First-principles data

quartz (SiO₂) (P3₂21), Si vacancy neighboring a Sn-for-Si substitution (V_Si–Sn_Si), total magnetization (μB): 0 for q = -2, 1 for q = -3 / hybrid DFT (HSE06) (remark: the same atoms are lower as another defect; a lower electronic state was found; it has rearranged away from the named sites; one charge is never the lowest (negative U); an unsure charge correction; such energies were too low in their lab check) / vertical absorption energy for exciting an electron from the defect at charge -3 to the conduction band 6.02 eV / Eem^vert (h⁺ capture, initial q = -3) 1.80 eV
β-Ga₂O₃ (C2/m), O vacancy neighboring a Sn-for-Ga substitution (V_O–Sn_Ga), Ga site with 4 O neighbours at a mean 1.84 Å and O site with 3 Ga neighbours at a mean 1.91 Å, magnetic moment 1 μ_B at q = +2 and 0 μ_B at q = +1, metastable configuration at q = +2 / DFT (r2SCAN) (remark: one charge is never the lowest (negative U); the pair isn't bound at some charges; the host also self-traps holes; such energies were too low in their lab check) / optical ionization energy (vertical) for hole detrapping from charge +2 1.26 eV
ordered Hf₀.₅Zr₀.₅O₂ (Pc), H interstitial defect neighboring a W-for-Hf substitution (Hᵢ–W_Hf), spin-polarized, total moment 1 μB at charge state 0 and 2 μB at charge state -1, not the lowest-energy structure but a metastable one at charge state -1 / hybrid DFT (HSE06) (remark: such energies were too low in their lab check) / vertical absorption energy for exciting an electron from the defect at charge -1 to the conduction band 2.85 eV